{"formula": "triclinic ZnFe2(SO4)4·14H2O", "sg": "P-1", "xc": "r2SCAN+U+rVV10 shifted to the HSE06 gap", "refractive index at 589 nm for light polarized at 46° to a": 1.57, "n(589 nm) at 49° from the b axis": 1.60, "n(589 nm) at 48° from the b axis": 1.63}